Within r²SCAN, Co2AlSi (Fm-3m) is found to have a K0 of 221 GPa.
Within MACE-MPA-0+D3(BJ) (machine-learned potential), Ag2CdSiTe4 (I-42m) is found to have a K0 of 44 GPa.
Within PET-OMAD-S (machine-learned potential), Y2SnS (I4_1/amd) is found to have a K0 of 69 GPa.
Within PET-MAD-S 1.6+D3(BJ) (machine-learned potential), CuAlTeS (P-4) is found to have a K0 of 68 GPa.